Simulation summary

PBEsol run on perovskite-phase CaZrO₃, (001) film at +3% biaxial strain, space group Cc, pseudocubic axes a ≤ b, single domain at 0 K and fixed strain (remark: not checked against measurements) finished: relative permittivity normal to the film between −1 and +1 MV/cm = 21.9, through-thickness polarization induced by a 1 MV/cm field (polarity with the weaker response) = 1.85 μC/cm2, energy-storage density W at 1 MV/cm normal to the film in the stiffer sense = 0.93 J/cm³
harmonic transition-state theory on RPBE//rev-vdW-DF2 run on reaction Rh(cyclo[CH2CH2CHCHCH2CHCHCH])(Cp)* → Rh(Cp)* + cyclo[CH2CH2CHCHCH2CHCHCH]* on Rh(111) (remark: close to its periodic image, so may depend on the cell's size; DFT didn't follow the whole path; the saddle is mainly another motion than the bond's breaking) finished: log10 of the reverse reaction rate per site in s⁻¹ at unit coverages and 300 °C = -5.5
PBEsol on r2SCAN+rVV10 geometries run on proton bound to O at the 180° domain wall on (11-20) in R3c LiTaO3, Y wall, defect charge +1, fractional position (0.625, 0.875, 0.25) in the non-polar parent's rhombohedral cell, areal density one defect per 81 Å² (remark: not checked against measurements; the defect changes its form as the wall passes; uncorrected for its images' field, which can attract the wall) finished: binding energy of the defect to the domain wall, positive for attraction = 0.092 eV, absolute value of the defect energy difference between the two domains = 0.019 eV
ωB97M-V//ωB97X-D3(BJ) run on the gas-phase dissociation AlF3(NCMe)⁺ → AlF2(NCMe) + F⁺, NCMe: acetonitrile (remark: not checked against measurements; unsure, as CCSD(T) disagrees) finished: dissociation energy at 0 K = 12.65 eV
DD-PBE0 on HSE06 geometries run on β-gallium sesquioxide, substitutional Mn on the Ga site, charge +1, spin 3/2, on the Ga site with 6 O at a mean 2.00 Å, about Cs symmetry, nucleus: Mn with 6 O at 1.87 to 1.97 Å, part of the defect and with the most spin finished: integrated spin magnetization in the atom's Voronoi volume = 2.997 electrons
PBEsol ΔSCF on r2SCAN+rVV10 geometries run on bare amorphous InGaZnO4, O atom (bonded to C, and to Zn of the surface) of intact adsorbed acetic acid, coverage 0.86 per nm² (remark: not checked against measurements; one small patch, and a learned potential made the glass; at best metastable, as a reacted form is lower) finished: E_B(O 1s) − E_B(O 1s, O bonded to C in AcOH gas) = -0.32 eV
PBEsol on HSE06 geometries run on HfO₂/SiO₂ bilayer on (001) silicon, mean line of the regular O atoms inside the amorphous SiO2 on the channel's lower face in a stack (remark: one small model of the interface) finished: SD of the initial-state O 1s CLS over atomic sites = 0.33 eV
HSE06 ΔSCF on r2SCAN+rVV10 geometries run on α-cristobalite SiO₂(101) with 4.9 Q³ silanols/nm², surface Si atom (bonded to 3 O, and to F of the adsorbate; 1.8 Å below the adsorbate-free surface's top heavy atom) beside reacted GeF4 (split into F3GeHO (with OH from the slab, with no bond to the surface) and F (on Si)), coverage = 0.61/nm2 (remark: its lab check passed, but had no case like this; other products may be lower) finished: Si 2p3/2 binding energy (referenced to the vacuum level of the adsorbate-free surface, calibrated to one measured line) = 109.18 eV, Si 2p3/2 CLS relative to the substrate component = 0.49 eV
LDA run on BaTiO₃ (perovskite, 8 f.u.) with La-for-Ba substitution (×2) and Ba vacancy (×1), zero-stress geometry with Cm symmetry, lowest-energy atomic arrangement found, axes chosen so that a_pc ≤ b_pc ≤ c_pc (remark: not checked against measurements; functionals disagree on how polar it is; the cell is polar, so this may be a frozen ferroelectric's response; includes local shifts around the defects) finished: ionic dipole moment per unit volume from formal charges = 6.9 μC/cm2
HSE06-D3(BJ)//r2SCAN+rVV10 run on amorphous Si₃N₄ with 4.3×10¹⁴ cm⁻² NH₂ and 4.3×10¹⁴ cm⁻² NH, reaction N-H* + TiBr4 → N-TiBr3* + HBr, slab cell with a surface area of 1.16 nm² (remark: r2SCAN+rVV10 missed its lab check on barriers; its edge-sharing tetrahedra may be unusually reactive; one patch of a glass that a learned potential made; the saddle may be that of another motion; the slab has a lower form) finished: ΔE‡ relative to the separated reactants = -0.82 eV
PBEsol run on slab of Si(001) with an otherwise unterminated 2×1 surface, band of the Si-Si stretch of SiH bonded to Ge and two Si (mixed with the motion of the slab's own bonds; one mode per cell) at the reacting site after the step SiH2* → SiH* + H* (bridging neighbouring atoms of two dimers in one row (Si and Ge)), A_cell = 2.4 nm² (remark: the product may have lower forms) finished: harm. freq. = 472 cm^-1
rev-vdW-DF2 run on NCH₂CHN(ads) on NiAl(110) with Al/Ni termination finished: shortest N-Al distance (adsorbate N, surface Al) = 1.91 Å, shortest N-Ni distance (adsorbate N, surface Ni) = 1.95 Å, shortest C-Ni distance (adsorbate C, surface Ni) = 2.24 Å, longest N-C bond length in the adsorbate = 1.47 Å, longest C-H bond length in the adsorbate = 1.11 Å, C-C bond length of the adsorbed species = 1.53 Å
PBEsol run on monoclinic (P21/c) HfO2, clamped to the polar phase's (001) plane at -3% biaxial strain, in its own lowest orientation (remark: not checked against measurements) finished: shortest axis of the pseudocubic unit cell = 4.867 Å, length of the middle pseudocubic axis = 5.071 Å, longest pseudocubic lattice parameter = 5.392 Å
harmonic transition-state theory on optB88-vdW//rev-vdW-DF2 run on the reaction Ta(NH2)Cl4* → TaCl4* + NH2* on N-terminated ε-TaN(10-11) (remark: the same calculation in rev-vdW-DF2 missed its lab check on barriers; a bond is so stretched that an adsorbate may be little more than its pieces) finished: log₁₀ of the forward rate constant k_f (s⁻¹) at 200 °C = 10.9, log₁₀ of the forward rate constant k_f (s⁻¹) at 300 °C = 11.3, log₁₀ of the forward rate constant k_f (s⁻¹) at 400 °C = 11.6
optB88-vdW//PBE0-D3(BJ) run on gas-phase reaction SiH3N(CH3)2 → SiH3NCH3 + CH3 (remark: not checked against measurements) finished: Δ_rH(298 K) = 337.5 kJ/mol
RPBE run on tantalum dihydride (TaH₂) (Fm3̄m, #225) finished: a = 4.558 Å
PBEsol run on fcc-Rh(111)/C11b-WSi₂(110) interface, ordered bottom → top, 3:1 lateral supercell, strained ≤1.7%, close-packed directions in parallel (remark: the same calculation in r2SCAN missed its lab check; an idealized interface) finished: work of adhesion between the lower Rh and the upper WSi₂ = 5.12 J m-2
r2SCAN run on Cl on O's site in amorphous Ga-Zn oxide (Ga:Zn = 1:5), at an O site originally bonded to Zn at 1.82 Å, Zn at 2.05 Å, Zn at 2.12 Å, Zn at 2.18 Å, Fermi level at the conduction band minimum, against ½Cl2 and ½O2 (remark: a learned potential made the glass; not checked against measurements; one site in one model) finished: formation energy in charge state +1 = 0.90 eV
RPBE//rev-vdW-DF2 run on reaction Ti(N(CH3)2)(Cp)* → Ti(Cp)* + N(CH3)2* on Al-terminated γ-TiAl(110) (remark: this method puts whole depositions too far uphill; may include the slab's own magnetism) finished: reaction energy relative to isolated adsorbed species, without coadsorbate interactions = -0.04 eV
r2SCAN run on InP (F-43m), slip by 1/6[11-2] on (111), in the glide set, under 2% compressive biaxial strain in the plane finished: Burgers vector magnitude of the slip = 2.363 Å
r2SCAN run on non-crystalline In–Ga–Zn oxide with [In]:[Ga]:[Zn] = 2:1:1, In atom (bonded to 5 O; 2.87 Å from the defect) at an O vacancy (charge +2; the missing O was bonded to 3 In and 1 Zn; nearest metals Zn at 2.1 Å, In at 2.2 Å, In at 2.8 Å, In at 2.9 Å and Ga at 3.1 Å) (remark: not checked against measurements; a learned potential made the glass; includes a lasting rearrangement of the glass; without the cell's charged background, about 0.2 eV higher per unit of positive charge; with the core hole its sign may differ) finished: initial-state In 1s binding energy relative to the average for indium in the defect-free film = 0.30 eV, initial-state In 1s core-level binding energy shift relative to the same atom in the defect-free structure = 0.15 eV
PBE0-D3(BJ)//ωB97X-D3(BJ) run on gaseous TiCl3(OMe), name: trichloro(methoxo)titanium (remark: not checked against measurements) finished: vertical ionization potential = 10.88 eV, ionization energy (adiabatic) = 10.55 eV, vertical electron affinity = 1.45 eV, AEA = 2.17 eV, vertical detachment energy of the anion = 2.75 eV
rev-vdW-DF2 run on SiI₄ on O-precovered Ru(0001) (quarter monolayer, hcp hollows, 2×2 periodicity), non-dissociative adsorption, θ = 0.99 nm⁻² (remark: at best metastable, as a reacted form is lower in r2SCAN+rVV10) finished: shortest adsorbate–surface I–Ru distance = 2.75 Å
r2SCAN+rVV10 run on Hf₂Si₂O₅N₂ glass, reaction Si-N + HF → Si-F + H-N of one molecule with one Si-N bond, at one 1.7 Å bond picked as typical, with the attacked Si bonded to 2 O and 2 N, and the leaving N to 3 Si at angles of 122° and 123° to the bond, at the transition state (remark: a learned potential made the glass; the attacked bond doesn't fully break; a higher saddle may lie on the way) finished: net charge on the attacked Si by Bader partitioning = 3.18 e, Bader charge on the leaving N atom = -2.18 e, net atomic charge of the molecule's F from Bader analysis = -0.82 e, Bader effective charge of the H atom that undergoes transfer = 0.56 e